LiTaIrAl [F-43m], temperature: 300, mass of: Ir, mass: 27.0 by Boltzmann equation in the hybrid HSE06, with Ir's mass set to 27 → κC/(κP + κC) at T = 300 K (phonon BTE, HSE06, mass substitution on one element) 1.10 %, relative contribution of four-phonon processes to the scattering of heat-carrying modes at 300 K, from the HSE06 Boltzmann transport equation with the atomic mass of one element modified 2.4 %, phonon mean free path at 50% cumulative lattice thermal conductivity at 300 K (BTE, HSE06, one element's mass changed) 297.6 nm, a-axis lattice thermal conductivity at 300 K (BTE, HSE06, atomic mass of one element modified) 35.25 W/mK, HSE06 phonon thermal conductivity in the b direction at 300 K from Boltzmann transport theory with one element's mass artificially altered 35.25 W/mK, c-axis κL at 300 K (HSE06, phonon BTE, one element's mass modified) 35.25 W/mK